DFT results

crystal  symmetry  system  theory  remark  zero phonon line (electron capture at charge 0) [eV]  relaxation energy (electron capture at charge 0) [eV]  mean phonon energy (electron capture at charge 0) [meV]  lower bound on the Huang Rhys factor (electron capture at charge 0)  classical barrier to nonradiative capture (electron capture at charge 0) [eV]  emission peak if radiative (electron capture at charge 0) [eV]
SiSeS  Cmmm  N on Se's site  r2SCAN+rVV10 with HSE06 band edges  further charges may be stable  2.01  0.42  46  9.1  1.50  1.59